Computed values

Task: estimate the HISS result for interstitial Hf in monoclinic hafnium oxide (M_tot = 0 μ_B at q = +4, M_tot = 1 μ_B at q = +3) (remark: an unsure charge correction; the host also self-traps holes; such barriers missed their lab check, and real ones can be far lower).
Answer: activation barrier for capture of a hole at charge +3, Marcus model 2.40 eV

Task: estimate the harmonic transition-state theory on r2SCAN+rVV10//rev-vdW-DF2 result for the elementary step BBB* → B2* + B* at the Al/Rh-terminated (110) surface of RhAl (remark: the same calculation in rev-vdW-DF2 missed its lab check on barriers; the barrier may be too low, as DFT didn't follow the whole path).
Answer: 200 °C forward rate constant, log10(k/s⁻¹) 0.5, 300 °C forward rate constant, log10(k/s⁻¹) 2.6, 400 °C forward rate constant, log10(k/s⁻¹) 4.2 and log10 of the site-normalized backward rate constant in s⁻¹ at unit coverages, 300 °C 6.8